Computed values

Task: estimate the rVV10 result for S3 Se1 Sn1 Ti1 (space group No. 6).
Answer: shortest distance from Ti to its first shell of neighbours 2.453 Å and longest distance from Ti to its first shell of neighbours 2.691 Å

Q: What does PBEsol+DMFT give for Ge1 Mn2 (space group No. 194) (+4.5% shear strain between [0001] and [11-20])?
A: The largest lasting moment of a d shell in the paramagnet is 3.211 μB and the largest instantaneous moment of a d shell is 3.441 μB.

Task: estimate the DFT (r2SCAN) result for TiNi2 (space group Fd-3m).
Answer: lattice constant a 6.646 Å, density 7.479 g/cm³, mean distance to the nearest neighbour 2.485 Å, shortest distance from Ni to its first shell of neighbours 2.350 Å and longest distance from Ni to its first shell of neighbours 2.350 Å

Q: What does r2SCAN+rVV10 give for Nb1 Se4 W1 (space group No. 8)?
A: The lowest optical phonon at the zone centre (negative if imaginary) is 97.73 cm⁻¹.

Task: estimate the DFT (r2SCAN) result for Au2 Bi1 Na4 P1 (space group No. 38).
Answer: energy of formation -0.49 eV/atom

Task: estimate the PET-MAD-S 1.6+D3(BJ) (machine-learned potential) result for Cd3Hg2Zn3S8 (space group P3m1) (-1% biaxial strain in the (0001) plane) (remark: without LO-TO splitting).
Answer: top optical phonon 345 cm-1

Task: estimate the DFT (r2SCAN) result for Ag3 Pd5 (space group No. 65) (+0.8% uniaxial strain along [010]).
Answer: density of states within about 0.2 eV of the Fermi level 0.730 states/eV per atom, energy relative to the unstrained cell 0.169 meV/atom and uniaxial stress, positive in tension 0.620 GPa

Q: What does SCAN+rVV10 give for GeSbSe3 (space group R3m) (on the lattice of GeSbTe3)?
A: The density of states within about 0.2 eV of the Fermi level is 0.845 states/eV per atom.